Computed values

* BaPbHfNbO6 in F-43m, No. 216: MACE-MPA-0 (machine-learned potential) highest phonon frequency at q = 0 for the cell used in the calculation 665.2 cm-1
* ScIrBi in F-43m, No. 216, neutral argon at an interstitial site, 24-atom host supercell: TPSS D(E) averaged from about 0.4 eV below to about 0.4 eV above EF 0.731 states/eV per atom
* Ti2Sn3S10 in P-3m1, No. 164, neutral titanium on the tin site (site 2 of 2), 45-atom host supercell: HSE06+D3(BJ) calculated largest spacing between adjacent energy levels near the Fermi level 0.727 eV, calculated energy gap between occupied and unoccupied states 0.727 eV
* Sn3Ge5SeTe7 in P1, S substituting for Te (site 2 of 7), 1 in 14: GW (G0W0@HSE06) (remark: doubtful) calculated largest spacing between adjacent energy levels near the Fermi level 0.289 eV, calculated energy gap between occupied and unoccupied states 0.289 eV
* TiSn2TaS8 in P2/m, No. 10, free-standing 2D crystal, 3 ML: optPBE-vdW (remark: doubtful: the cells may differ in a second way, such as a distortion that only some of them made, so their differences needn't come from the stated change) D(E) averaged from about 0.2 eV below to about 0.2 eV above EF 0.193 states/eV per atom
* Zr2TiSnTe8 in P2/m, No. 10, free-standing 2D crystal, 2 ML: r²SCAN+D3(BJ) average distance from each atom to its closest neighbor 2.829 Å, vertical distance between the top and bottom atoms 10.37 Å, average interlayer distance d 6.746 Å
* Mo6GaSi in Pm-3, W substituting for Mo, 1 in 24: MACE-MPA-0 (machine-learned potential) ΔE_sub 0.29 eV
* Mn2CuGe in P4/mmm: r²SCAN+rVV10 D(E) averaged from about 0.4 eV below to about 0.4 eV above EF 0.618 states/eV per atom, spin polarization around the Fermi energy -33.42 %, highest spin magnetic moment among all atomic sites 3.225 μ_B